First-principles data

thallium tin fluoride (Tl2SnF6) (P-3m1) by r2SCAN + SOC → valence-band spin-splitting energy 0.00 meV, coefficient α of the SOC-induced valence-band spin splitting 0.00 eV Å, magnitude of the conduction-band spin splitting 0.00 meV, spin-splitting coefficient α for conduction electrons 0.00 eV Å
Ca2Rh4Ge3Sb (P-4m2) by r²SCAN → ε″ (interband, 0.5 eV) 66, ε″ (interband, 0.75 eV) 48, ε″ (interband, 1 eV) 30, ε″ (interband, 1.25 eV) 29, ε″ (interband, 1.5 eV) 29, ε″ (interband, 2 eV) 12
BaMg2In4Al (R-3m) by r²SCAN → per-atom electron population of the occupied Ba(5p) states 6.0, occupied Ba 5p band center relative to the Fermi level -14.05 eV, per-atom electron population of the occupied In(5s) states 1.4, occupied In 5s band center relative to the Fermi level -5.08 eV, per-atom electron population of the occupied In(5p) states 2.5, occupied In 5p band center relative to the Fermi level -2.64 eV
F5O2Sc3 (Pnma) by r²SCAN → energy offset between the first and second valence bands 0.00 eV
C13H13ClN2O (P-1) by r2SCAN+rVV10 → per-atom electron population of the occupied N(2p) states 3.3, nitrogen 2p band centre (filled states only, valence band top at zero) -6.53 eV, per-atom electron population of the occupied Cl(3p) states 5.7, chlorine 3p band centre (filled states only, valence band top at zero) -1.83 eV
lithium magnesium neptunium selenide (Li2MgNpSe4) (P2/m) by r²SCAN → unsigned on-site spin magnetic moment (Np, w/ SOC) 2.88 μ_B
SrLa3Al8 intermetallic (P3m1) by r²SCAN → ΔHf -0.45 eV/atom
ordered Sr1.5Ca0.5Sb (Immm) by r2SCAN+rVV10 → resistivity–mean free path product along the worst axis 992 ×10⁻¹⁶ Ω m²
cesium copper cadmium fluoride (Cs3CuCd2F9) (C2/m) by r2SCAN+U → ⟨q_Bader⟩(Cs) 0.92 e, ⟨q_Bader⟩(Cu) 1.44 e, ⟨q_Bader⟩(Cd) 1.49 e, ⟨q_Bader⟩(F) -0.80 e
AlCo2Ir2Mn2Si (P-4m2) by r²SCAN → bandgap calculated with spin–orbit coupling (SOC) 0.00 eV
Ca3Pt8Sb (R3m) by r²SCAN → average QTAIM atomic volume of Ca 12.6 Å3, average QTAIM atomic volume of Pt 20.7 Å3, average QTAIM atomic volume of Sb 22.2 Å3
barium technetium oxide (Ba3Tc2O7) (I4/mmm) by r²SCAN → mean Tc spin magnetic moment including the spin polarization it induces 2.61 μ_B
Ti3Zn4Al2 intermetallic (C2/m) by r²SCAN → modulus of rigidity (G) 88.0 GPa, elastic modulus 212 GPa, Poisson coefficient 0.20, density 5.58 g/cm³, bulk modulus −V(∂P/∂V) 119 GPa, universal anisotropy index (5G_V/GR + KV/KR − 6) 0.05
Ba4Te3F2 (C2/m) by r2SCAN+rVV10 → ΔHf -2.75 eV/atom
C10H10Br2Cu2N2 (P-1) by r2SCAN+rVV10 → stiffness coefficient c45 -1.0 GPa, stiffness coefficient c46 -3.5 GPa, stiffness coefficient c56 2.7 GPa
CuNiPt2O6 (Cmmm) by r2SCAN+U → electron effective mass m* 3.80 m0
SrAg2Zn2 intermetallic (I4/mmm) by r²SCAN → plasma energy ħω_p 5.75 eV, Fermi velocity vF (rms) 7.80 ×10⁵ m/s, bulk resistivity × electron mean free path 12.6 ×10⁻¹⁶ Ω m², minimum plasma energy ħω_p 5.24 eV, Drude plasma energy (maximum over directions) 5.99 eV, resistivity–mean free path product along the best axis 11.3 ×10⁻¹⁶ Ω m²
silver bismuth tin selenide (Ag2BiSnSe4) (R3m) by r²SCAN → unscreened free-electron (Drude) plasma energy 2.72 eV, lowest bare plasma energy over all polarisations 2.45 eV, lowest volume plasmon energy Ep 15.52 eV, total solar absorptance of an opaque surface 52 %, visible light transmission (VLT) through a 10 nm film 17 %, bandwidth of hyperbolic dispersion 0.00 eV
cesium rubidium potassium bromide (Cs4Rb3KBr8) (R-3m) by r2SCAN+rVV10 → size of the K NMR quadrupolar coupling CQ 0.451 MHz, maximum potassium nuclear quadrupole resonance (NQR) frequency 0.226 MHz
barium calcium fluoride (Ba2CaF8) (Cm) by r²SCAN → stiffness coefficient c11 95.7 GPa, stiffness coefficient c12 41.1 GPa, stiffness coefficient c13 35.1 GPa, stiffness coefficient c22 87.1 GPa, stiffness coefficient c23 31.7 GPa, stiffness coefficient c33 109 GPa
C16H18N2S2 (P2_1/c) by r2SCAN+rVV10 → average QTAIM atomic volume of C 9.9 Å3, average QTAIM atomic volume of H 6.7 Å3, average QTAIM atomic volume of N 15.7 Å3, average QTAIM atomic volume of S 25.1 Å3
calcium iridium silicide (Ca2Ir12Si7) (P-6) by r²SCAN → average QTAIM atomic volume of Ca 11.9 Å3, average QTAIM atomic volume of Ir 19.1 Å3, average QTAIM atomic volume of Si 8.5 Å3
NaSrInBr4 (Imma) by r2SCAN+rVV10 shifted to the HSE06 gap → long-wavelength limit of the optical refractive index n∞ 1.87, ion-clamped dielectric constant 3.50, real part of the complex refractive index at 589 nm 1.94, double refraction at long wavelengths 0.046, birefringence at 589 nm 0.042, Vd 16
barium indium phosphide (BaIn2P2) (P2_1/c) by r2SCAN+rVV10 → phosphorus 3p band centre (filled states only, valence band top at zero) -2.24 eV
barium copper arsenide (Ba2CuAs3) (Fmmm) by r2SCAN+rVV10 → Cu-site Vzz -4.22 ×10²¹ V/m², electric field gradient asymmetry η at the copper nucleus 0.48, size of the Cu NMR quadrupolar coupling CQ 22.4 MHz, maximum copper nuclear quadrupole resonance (NQR) frequency 11.7 MHz
FePt6Zn (P4/mmm) by r²SCAN → magnetization M 0.60 Bohr magnetons per atom
LiNaO4Se (I-4) by r2SCAN + SOC → valence-band spin-splitting energy 0.00 meV, magnitude of the conduction-band spin splitting 0.00 meV
Bi2(SO4)3 (dibismuth trisulfate) (C2/c) by r²SCAN → ΔHf -1.45 eV/atom; vs experimental value: Bi2(SO4)3 (phase not stated): formation enthalpy -607.1 kcal/mol (298 K)
V6WCr intermetallic (Cmmm) by r²SCAN → magnetization M 0.00 Bohr magnetons per atom
Se2SiY3 (Immm) by r²SCAN → average QTAIM atomic volume of Y 16.1 Å3, average QTAIM atomic volume of Si 34.5 Å3, average QTAIM atomic volume of Se 32.2 Å3
AsCa2CrO6 (P2_1/m) by r2SCAN+U shifted to the HSE06 gap → long-wavelength limit of the optical refractive index n∞ 2.03, ion-clamped dielectric constant 4.12, real part of the complex refractive index at 589 nm 2.08, double refraction at long wavelengths 0.037, birefringence at 589 nm 0.036, Vd 27
Rb2CaCdP2 (Ibam) by r2SCAN+rVV10 → ΔHf -0.73 eV/atom